Computed values

Task: estimate the r2SCAN, from the Fermi surface result for Ba3In (Pnma).
Answer: mean plasma energy ħω_p 0.61 eV

Task: estimate the r2SCAN, from the Fermi surface result for V2MoOs (Fm-3m).
Answer: mean plasma energy ħω_p 3.83 eV

Task: estimate the r2SCAN, from the Fermi surface result for BaNb7O9 (P4/mmm).
Answer: mean plasma energy ħω_p 2.94 eV

Q: What does r2SCAN, from the Fermi surface give for AuAl (Pnma)?
A: The mean plasma energy ħω_p is 6.62 eV.

Q: What does r2SCAN, from the Fermi surface give for Y5AsS4 (Immm)?
A: The mean plasma energy ħω_p is 5.60 eV.

Task: estimate the r2SCAN, from the Fermi surface result for Zr4NbC5 (I4/mmm).
Answer: mean plasma energy ħω_p 4.28 eV

Q: What does r2SCAN, from the Fermi surface give for Ti3NbC4 (Pm-3m)?
A: The mean plasma energy ħω_p is 5.03 eV.

Q: What does r2SCAN+rVV10, from the Fermi surface give for LiSb4Se7 (P-3m1)?
A: The mean plasma energy ħω_p is 1.67 eV.

Q: What does r2SCAN, from the Fermi surface give for MgTaN2 (I4_1/amd)?
A: The mean plasma energy ħω_p is 5.53 eV.

Task: estimate the r2SCAN+rVV10, from the Fermi surface result for Na6GaGe2 (R-3m).
Answer: mean plasma energy ħω_p 2.95 eV

Q: What does r2SCAN, from the Fermi surface give for Ni2Si3 (P6_3/mmc)?
A: The mean plasma energy ħω_p is 6.37 eV.

Task: estimate the r2SCAN, from the Fermi surface result for Ti3Zn (Pm-3m).
Answer: mean plasma energy ħω_p 2.49 eV